Simulation summary

Task: estimate the hybrid DFT (HSE06) result for the (010) surface of NbW2 (Cmmm) (13.5 Å film) (remark: doubtful: it includes the strain energy of another functional's geometry).
Answer: surface energy 3.16 J/m²

Task: estimate the DFT-PBEsol result for the As_Se defect (5-fold site) in orthorhombic BaSe3 (Cmcm) (1 of 24 replaced).
Answer: substitution energy 1.47 eV

Task: estimate the hybrid DFT (HSE06) result for Zn substituting for Pt in Ti2Pt3Cu3 (R32) (1 in 12) (remark: doubtful: it includes the strain energy of another functional's geometry).
Answer: substitution energy 1.07 eV

Q: What does MACE-MPA-0 (machine-learned potential) give for the H_i^× defect in hexagonal Mg14YSn (P-6m2) (relative to the pure elements, supercell of 32 atoms)?
A: The formation energy is -0.35 eV.

Q: What does DFT-PBEsol give for tetragonal Mg2RhAu (110) (P4/mmm) (11.4 Å thick film)?
A: The density of states within about 0.2 eV of the Fermi level is 0.348 states/eV per atom.

Task: estimate the DFT (r2SCAN) result for the Hf_Ca defect (10-fold site) in orthorhombic Ca3SiO (Imma) (1 of 18 replaced).
Answer: substitution energy 2.16 eV

Q: What does DFT-PBEsol give for monoclinic Cs2Tl3Cl5 (100) (C2/m) (13.3 Å thick film)?
A: The ionization potential is 5.11 eV.

Task: estimate the MACE-MPA-0 (machine-learned potential) result for orthorhombic LaY3In2 (110) (Pmc2_1) (4.7 Å thick film) (remark: doubtful).
Answer: surface energy 0.98 J/m²

Task: estimate the DFT (r2SCAN) result for the (001) surface of Au8CuIn2 (Immm) (11.8 Å film).
Answer: mean distance to the nearest neighbour 2.776 Å, distance between the film's outermost nuclei 10.04 Å and shortest distance between two atoms 2.721 Å

Task: estimate the hybrid DFT (HSE06) result for the V_Cd^× defect (site 1 of 3) in monoclinic ordered Mg0.25Cd0.75Te (Pm) (32 atoms/cell).
Answer: calculated widest gap near the Fermi level 1.625 eV, calculated gap between filled and empty levels 0.000 eV and largest spin moment on one atom 0.269 μB

Q: What does DFT (r2SCAN) give for tetragonal Tl4InBr5 (I4/m)?
A: The mean electron effective mass is 0.32 electron masses.

Q: What does hybrid DFT (HSE06) give for the (11-20) surface of LaFe2Si (R-3m) (4.0 Å film)?
A: The work function is 3.48 eV.

Task: estimate the hybrid DFT (HSE06) result for the Sn_Ca^× defect (9-fold site) in tetragonal Ca5Sn2Sb (I4/mcm) (relative to the pure elements, supercell of 32 atoms) (remark: doubtful: it includes the strain energy of another functional's geometry).
Answer: formation energy 1.24 eV

Task: estimate the DFT (r2SCAN) result for Zn substituting for Si in sillimanite (Al2SiO5) (Pnma) (1 in 4).
Answer: net spin moment of the cell 2 μB and largest spin moment on one atom 0.745 μB

Q: What does DFT-PBEsol give for a neutral O vacancy in AcScTeO6 (P312) (27-atom cell, from the pure elements)?
A: The formation energy is 3.12 eV.

Q: What does r2SCAN+D4 give for AlSiP (Cm)?
A: The volume is 20.3 Å³ per atom.

Task: estimate the HSEsol result for the V_Ti^× defect (4-fold site) in orthorhombic Ti4GaC2 (Cmcm) (42 atoms/cell).
Answer: density of states within about 0.4 eV of the Fermi level 0.366 states/eV per atom

Task: estimate the DFT (LDA) result for rhombohedral HfTaVC2 (R3m).
Answer: density of states within about 0.4 eV of the Fermi level 0.442 states/eV per atom

Q: What does DFT-PBEsol give for hexagonal LaRhIn (P-62m)?
A: The density of states within about 0.2 eV of the Fermi level is 0.750 states/eV per atom.

Task: estimate the DFT (r2SCAN) result for YZn2O6 (P-31m).
Answer: density of states within about 0.4 eV of the Fermi level 1.115 states/eV per atom

Q: What does DFT (LDA) give for RuPtP (F-43m)?
A: The density of states within about 0.2 eV of the Fermi level is 0.345 states/eV per atom and the mean Fermi velocity is 8.441 10⁵ m/s.

Task: estimate the DD-RSH-CAM result for rhombohedral FrKCl2 (R-3m).
Answer: calculated widest gap near the Fermi level 8.207 eV and calculated gap between filled and empty levels 8.207 eV

Q: What does DFT-PBEsol give for tetragonal Sc5Co4Pd (101) (P4/mmm) (9.1 Å thick film)?
A: The surface energy is 2.22 J/m².

Q: What does DFT (r2SCAN) give for trigonal In3Al3NP5 (P3m1)?
A: The lattice constant a is 3.912 Å and the lattice constant c is 19.26 Å.

Q: What does DFT (r2SCAN) give for the C_N defect in rhombohedral Co3GaN (R-3m) (1 of 7 replaced)?
A: The lattice constant a is 5.269 Å, the lattice constant c is 6.451 Å, the mean distance from the doped site to its 6 nearest neighbours is 1.868 Å and the change in volume per atom is 0.262 %.

Q: What does DFT-PBEsol give for monoclinic Ca2C2At (010) (C2/c) (4.2 Å thick film)?
A: The work function is 2.66 eV.

Task: estimate the SOGGA result for the (10-10) surface of PdNi3 (R-3m) (4.4 Å film).
Answer: net magnetic moment 0.63 μB per atom

Task: estimate the hybrid DFT (HSE06) result for trigonal MgPbSnSe3 (11-20) (P3m1) (6.2 Å thick film).
Answer: electron affinity 3.92 eV

Q: What does DFT-PBEsol give for a film with its surfaces parallel to the (101) planes of Sr2YCu3O6 (thickness t ≈ 11 Å (ordered-cell indices))?
A: The work function is 3.58 eV.

Q: What does DFT-PBEsol give for orthorhombic ordered InTe0.5S0.5 (Ima2)?
A: The highest zone-centre vibration of the computed cell is 297.2 cm⁻¹.

Task: estimate the PBEsol+U result for the Cr_P defect in orthorhombic Ag3PS4 (Pmn2_1) (1 of 4 replaced).
Answer: net spin moment of the cell 1.068 μB and largest spin moment on one atom 2.031 μB

Q: What does MACE-MPA-0 (machine-learned potential) give for rhombohedral CaLaY2In8 (R3m)?
A: The volume is 26.4 Å³ per atom.